| Compound | Symmetry | Method | Energy above hull (E_hull) [meV atom⁻¹] | Crystal binding energy relative to isolated atoms [eV per atom] | Calculated density [g/cm³] | Formation enthalpy with spin-orbit coupling [eV per atom] |
|---|---|---|---|---|---|---|
| monoclinic In2HfI4Cl2 | #12 | r2SCAN+rVV10 | 28 | 3.37 | 5.24 | -1.089 |
| monoclinic BaSbF6 | #12 | r2SCAN | 193 | 4.24 | 3.15 | -2.997 |